Calculated properties

formula, space group, system, functional, E_strain [meV/atom], "σ (uniaxial, tension positive) [GPa]"
Ag3GeF7, "R3m, no. 160", +1.5% uniaxial strain along [11-20], PBEsol, 0.292, 0.487